Computed values

Ba$_{4}$Sb$_{2}$O in P2$_{1}$/m, No. 11 was studied in r2SCAN+rVV10, where its effective mass of holes at 10° to the c-axis equals 0.33 m₀, its b-axis hole effective mass equals 1.5 m₀ and its effective mass of holes at 10° to the bc-plane normal equals 4.1 m₀.
Ca$_{3}$As$_{2}$ (calcium arsenide) in P$\bar{3}$m1, No. 164 was studied in r2SCAN+rVV10, where its hole effective mass in the ab plane equals 1.9 m₀ and its hole mass parallel to the c-axis equals 0.24 m₀.